normal spinel Ga2MnO4, (100) face / HSE06, as a correction to r2SCAN+rVV10 / ionization energy I from DFT-HSE06: 5.90 eV / electron affinity χ of the lowest-energy surface calculated with HSE06: 2.68 eV